Calculated properties

compound  symmetry  case  method  remark  result
monoclinic MnFe$_3$Co  No. 8  (0 1 0) slab, 3.9 Å thick film  HSE06  -  mean density of states in a window of roughly ±0.2 eV centred on E$_F$ 0.346 states/eV per atom; spin polarization around the Fermi energy -40.73 %; highest spin moment of any atom 3.918 μB
Pt5Au  P4/mmm  (110) surface, 3.9 Å film  HISS  doubtful  mean density of states in a window of roughly ±0.2 eV centred on E$_F$ 0.696 states/eV per atom
trigonal SrMgIrO$_6$  No. 149  -  HSE06  -  mean density of states in a window of roughly ±0.2 eV centred on E$_F$ 0.377 states/eV per atom
tetragonal Ca$_5$RhPd$_4$  No. 123  -  r2SCAN  -  mean density of states in a window of roughly ±0.2 eV centred on E$_F$ 0.361 states/eV per atom
orthorhombic HfIrGe  No. 62  (1 0 0) slab, 12.9 Å thick film  r2SCAN+D3(BJ)+SOC  -  mean density of states in a window of roughly ±0.2 eV centred on E$_F$ 0.350 states/eV per atom
tetragonal Mn$_2$FePtNi$_2$  No. 99  (1 1 0) slab, 3.8 Å thick film  HSE06  doubtful: the run may have ended in a false, metastable or unconverged electronic or spin state  mean density of states in a window of roughly ±0.2 eV centred on E$_F$ 0.163 states/eV per atom; spin polarization around the Fermi energy 1.19 %; highest spin moment of any atom 4.382 μB
monoclinic PtCuZn$_3$  No. 15  (0 0 1) slab, 6.5 Å thick film  HISS  -  mean density of states in a window of roughly ±0.2 eV centred on E$_F$ 0.248 states/eV per atom
ScCoPtGa  F-43m  -  r2SCAN  -  mean density of states in a window of roughly ±0.2 eV centred on E$_F$ 0.256 states/eV per atom; Fermi-surface average of v$_F$ 6.387 10⁵ m/s; spin polarization around the Fermi energy 64.28 %; highest spin moment of any atom 1.386 μB
monoclinic CaMg$_5$Sn$_6$  No. 12  (0 1 0) slab, 7.2 Å thick film  HSE06  -  mean density of states in a window of roughly ±0.2 eV centred on E$_F$ 0.408 states/eV per atom
tetragonal Ti$_3$RhPt$_2$  No. 123  (1 0 1) slab, 10.9 Å thick film  HISS  -  mean density of states in a window of roughly ±0.2 eV centred on E$_F$ 0.447 states/eV per atom
AuCu5Sn6  P-31m  (11-20) surface, 3.6 Å film  BLYP  doubtful  mean density of states in a window of roughly ±0.2 eV centred on E$_F$ 0.463 states/eV per atom
stage-2 lithiated graphite (LiC$_{12}$)  -  nanosheet, layer number N = 1  rev-vdW-DF2  -  mean density of states in a window of roughly ±0.2 eV centred on E$_F$ 0.169 states/eV per atom
Mg3PdCu  Cmcm  (100) surface, 8.9 Å film  HSE06  -  mean density of states in a window of roughly ±0.2 eV centred on E$_F$ 0.350 states/eV per atom
tetragonal ZrTiZnGa  No. 119  (1 0 0) slab, 6.2 Å thick film  HISS+SOC  -  mean density of states in a window of roughly ±0.2 eV centred on E$_F$ 0.502 states/eV per atom
Ti$_6$Al$_2$O  -  thin film exposing the (0001) face, thickness t ≈ 9 Å (ordered-cell indices), Zr substitution at the outermost Ti sites  r2SCAN  -  mean density of states in a window of roughly ±0.2 eV centred on E$_F$ 0.883 states/eV per atom; spin polarization around the Fermi energy 24.65 %; highest spin moment of any atom 0.409 μB
SrInP  -  thin film exposing the (100) face, ca. 7 Å thick, in the ordered crystal's own setting  PBEsol  doubtful  mean density of states in a window of roughly ±0.2 eV centred on E$_F$ 0.399 states/eV per atom
Sr$_2$NiCu  -  thin film exposing the (10$\bar{1}$0) face, ca. 7 Å thick, in the ordered crystal's own setting  LDA  doubtful  mean density of states in a window of roughly ±0.2 eV centred on E$_F$ 0.791 states/eV per atom
CaFeNiSi2  I-4m2  (100) surface, 5.8 Å film  r2SCAN  -  mean density of states in a window of roughly ±0.2 eV centred on E$_F$ 0.552 states/eV per atom; spin polarization around the Fermi energy -2.82 %; highest spin moment of any atom 2.489 μB
monoclinic Sc$_2$Mo$_2$C$_3$  No. 12  (0 0 1) slab, 5.2 Å thick film  TASK  -  mean density of states in a window of roughly ±0.2 eV centred on E$_F$ 0.615 states/eV per atom
Zr3Au  P4/mmm  -  r2SCAN  -  mean density of states in a window of roughly ±0.2 eV centred on E$_F$ 0.745 states/eV per atom
hexagonal Zr$_4$SnPN$_2$  No. 187  (11$\bar{2}$0) slab, 8.3 Å thick film  r2SCAN  -  mean density of states in a window of roughly ±0.2 eV centred on E$_F$ 0.496 states/eV per atom
orthorhombic Sr$_2$CaGa$_2$Ge$_2$  No. 71  (0 1 0) slab, 6.9 Å thick film  HSE06  doubtful  mean density of states in a window of roughly ±0.2 eV centred on E$_F$ 0.482 states/eV per atom
monoclinic ScHfAu$_4$  No. 12  -  HSE06  -  mean density of states in a window of roughly ±0.2 eV centred on E$_F$ 0.112 states/eV per atom
V3Al  P4/mmm  -  SOGGA  -  mean density of states in a window of roughly ±0.2 eV centred on E$_F$ 0.757 states/eV per atom; Fermi-surface average of v$_F$ 2.818 10⁵ m/s